Computed values

| crystal | system | theory | remark | Si 2p3/2 XPS binding energy referred to the vacuum level of the surface before adsorption and calibrated to a single measured peak [eV] | Si 2p3/2 binding energy shift relative to the substrate peak [eV] | initial-state contribution to the substrate-referenced silicon 2p3/2 binding-energy shift [eV] | relaxation contribution to the Si 2p3/2 chemical shift with respect to the substrate peak [eV] |
|---|---|---|---|---|---|---|---|
| p(2×2) asymmetric-dimer reconstruction of clean Si(100) | surface Si atom (bonded to 3 Si, and to W of the adsorbate; 0.3 Å below the adsorbate-free surface's top heavy atom) beside reacted WOCl4 (split into Cl2OW (on Si) and 2 × Cl (on Si)), surface concentration Γ = 0.85 nm⁻² | r2SCAN ΔSCF on r2SCAN+rVV10 geometries | its lab check passed, but had no case like this; other products may be lower | 104.39 | 0.15 | 0.06 | 0.09 |